Calculated properties

1. Ti-doped m-ZrO2 (P21/c), 12.5 cat% Ti, -2% biaxial strain relative to the polar phase's (001) plane, lowest-energy orientation for this phase, one Zr28Ti4O64 SQS cell: r2SCAN+rVV10 mean Ti bond length 2.004 Å
2. Ti-doped m-HfO2 (P21/c), 12.5 cat% Ti, -2% biaxial strain relative to the polar phase's (111) plane, lowest-energy orientation for this phase, one Hf28Ti4O64 SQS cell: r2SCAN+rVV10 (remark: the monoclinic phase is strongly distorted) mean Ti bond length 1.972 Å
3. perovskite BaTiO3:La,Al (6 La_Ba + 6 Al_Ti per 8 f.u.), one quasi-random cell, stress-free, space group Ama2: r2SCAN+rVV10 (remark: not checked against measurements) mean titanium–ligand distance 1.938 Å, shortest bond distance involving titanium 1.931 Å, effective co-ordination number of titanium 6, maximum displacement d_max of Ti from its ideal site 0.01 Å, maximum displacement d_max of O from its ideal site 0.24 Å
4. rutile TiO2 supercell (16 formula units) with 1 Sc and 1 P substituting for Ti atoms, most favourable arrangement found, vanishing stress tensor, Fmm2: r2SCAN+rVV10 (remark: not checked against measurements) mean titanium–ligand distance 1.949 Å, shortest bond distance involving titanium 1.852 Å, effective co-ordination number of titanium 5.9, maximum displacement d_max of Ti from its ideal site 0.06 Å, mean phosphorus–ligand distance 1.736 Å, shortest bond distance involving phosphorus 1.719 Å